At the r²SCAN level, Mg2SnHgSe4 (space group C2/m, #12) shows an energy of formation of -0.80 eV per atom.
At the GGA-PBEsol level, LiLa2AuO2S2 (space group P-4m2) shows a volume of 17.4 Å³ per atom.
At the BEEF-vdW level, SrCaSe4 (space group Imma, #74) shows a density of states within about 0.4 eV of the Fermi level of 0.353 states/eV per atom.
At the SG4 level, AlB4NP4 (space group R3m, #160) (external pressure of 5 GPa) shows a volume of 11.0 Å³ per atom.
At the r²SCAN level, Cu2Sc2Se2TeS (space group P1) shows a mean electron mass of 0.52 electron masses.
At the rSCAN level, CuAg (space group Pmma, #51) (lattice fixed to that of AgAu) shows a calculated band gap of 0.00 eV.
According to PET-OMAD-S (machine-learned potential), SrAg4Sb4 (space group I4/m, #87) (remark: without LO-TO splitting) has a top optical phonon of 193 cm⁻¹.
At the MEAM (force field) level, FeCo7 (space group Cmmm, #65) shows a bulk modulus of 204 GPa.